CoPt$_{2}$Mo (Cmcm)
functional: AM05
remark: doubtful: it includes the strain energy of another functional's geometry
E$_{f}$: -0.22 eV per atom

HgMnCl6 (C2/m)
functional: SCAN+rVV10
E$_{f}$: -0.95 eV per atom